Computed values

According to r2SCAN+D3(BJ)-ATM, La<sub>2</sub>Cu<sub>2</sub>AlGa<sub>5</sub> (space group Amm2, orthorhombic) (-1.2% strain applied along the [001] axis) has a theoretical energy gap of 0.0 eV.